Cd(NH3)2F2 (space group C2/m, #12) | HSE06 | calculated E_gap 5.28 eV
Mg(BF4)2 (space group C2/m) | r2SCAN+rVV10 | ρ 2.76 g/cm3 | energy relative to the most stable decomposition products -40 meV atom⁻¹ | cohesion energy 5.24 eV atom⁻¹
HfZrAl19B42 (space group Pm, #6) | r2SCAN | incompressibility 194 GPa
Ir32ZnAl31 (space group Im-3m, #229) | r2SCAN | magnetic moment per atom 0.00 μB/atom
Cs2Rb2Hf5O12 (space group P-3, #147) | r2SCAN+rVV10 | atomic volume 16.1 Å³ per atom
WPtAg (space group I4mm, #107) | r2SCAN | formation energy from the elements -0.10 eV atom⁻¹
Zr2W3Re(02-21) slab (space group R-3m, #166) | LDA | workfunction 4.45 eV
Hf9Hg5C8 (space group C2/m), face: (1 1 -11) | r2SCAN | mean specific surface energy of the Wulff polyhedron 0.60 J/m2 | dominant facet family's share of the equilibrium crystal shape (ECS) area 79 % | Wulff shape flatness 6.81 | elongation of the crystal's equilibrium form 1.2 | sphericity of the Wulff shape 0.50 | formation energy ΔEf for a 5 nm crystallite -0.676 eV atom⁻¹
TiNi6Pt4ZnAl8 (space group P4mm, #99) | r2SCAN | ρ 9.44 g/cm3 | energy relative to the most stable decomposition products 36 meV atom⁻¹ | cohesion energy 5.05 eV atom⁻¹ | DOS at EF 0.47 per eV per atom
Na3GeTeSe2 (space group P21/c, #14) | r2SCAN+rVV10 | incompressibility 25 GPa
NaSr5GeSe5 (space group Pm, #6) | r2SCANh | magnetic moment per atom 0.00 μB/atom
BeCd7Si8As12P4 (space group P1, #1) | B3LYP | formation energy from the elements -0.21 eV atom⁻¹
TiSi(010) slab (space group Cmcm, #63) | r2SCAN | specific surface energy 2.05 J/m2
Sc7Hf12ZrMo4N24 (space group C2), (11-1) surface | r2SCAN | specific surface energy 2.16 J/m2
NpB2 (space group P6/mmm, #191) | r2SCAN | incompressibility 160 GPa
W9PoO30 (space group P-1) | r2SCAN+U | shear modulus G 54 GPa | Young's modulus (Y) 121 GPa
alpha-SnO (space group P4/nmm) | r2SCAN | ρ 6.25 g/cm3 | energy relative to the most stable decomposition products 41 meV atom⁻¹ | cohesion energy 4.41 eV atom⁻¹; vs experiment: density 6.45 g/cm³ (given as specific gravity), cohesive energy 837.1 kJ/mol (standard enthalpy of atomisation at 298 K)
ordered Hg0.25Cd0.75In1.25Ga0.75S4 (space group R3m, #160) | r2SCAN | electronic contribution to the dielectric constant from r2SCAN 6.89
BiHgO2Cl (space group C2/m, #12) | r2SCAN+D4 | shear modulus G 14 GPa | Young's modulus (Y) 39 GPa
Ti5WO13(001) slab (space group P2/m, #10), on: cation | r2SCAN | adsorption energy for H2O bound to a cationic metal or metalloid centre -0.66 eV | adsorption energy for NH3 bound to a cationic metal or metalloid centre -0.91 eV | adsorption energy difference (H2O minus NH3) at a metal or metalloid cation site 0.25 eV
CsBaI3 (space group Pnma) | an estimate of Ce³⁺'s light (r2SCAN+U ΔSCF and a learned potential's force constants, scaled to measurement) | estimated Eem (Ce³⁺, 5d→4f) 3.19 eV
Y4Ga2O9(20-1) slab (space group P21/c, #14) | r2SCAN | ionization energy 5.52 eV
SrLaMgSbO6 (space group Pc, #7) | r2SCAN | ρ 6.14 g/cm3 | energy relative to the most stable decomposition products -41 meV atom⁻¹ | cohesion energy 5.57 eV atom⁻¹
CdGaBr3 (space group Pnma, #62) | r2SCAN+rVV10 | incompressibility 19 GPa
KSr4P2I3 (space group R-3m, #166) | r2SCAN | ρ 3.81 g/cm3 | energy relative to the most stable decomposition products 9 meV atom⁻¹ | cohesion energy 3.53 eV atom⁻¹
Sc4HfN5(110) slab (space group I4/mmm, #139) | r2SCAN | workfunction 2.29 eV
Ti3HgC2 (space group P63/mmc, #194) | r2SCAN | shear modulus G 101 GPa | Young's modulus (Y) 251 GPa
Zr2MoCN (space group P4/nmm, #129) | r2SCAN | ρ 7.59 g/cm3 | energy relative to the most stable decomposition products 46 meV atom⁻¹ | cohesion energy 7.06 eV atom⁻¹
RbSrCaNF2 (space group P3m1, #156) | r2SCAN | formation energy from the elements -2.37 eV atom⁻¹
ordered Cs0.25Rb0.75VF3 (space group P63/mmc, #194) | r2SCAN+U | formation energy from the elements -3.06 eV atom⁻¹
Cs3SeS4 (space group P-1) | r2SCAN+rVV10 | ρ 3.58 g/cm3 | energy relative to the most stable decomposition products 43 meV atom⁻¹ | cohesion energy 3.09 eV atom⁻¹
Mg4AlSbTe4 (space group I-4) | r2SCAN+rVV10 | magnetic moment per atom 0.00 μB/atom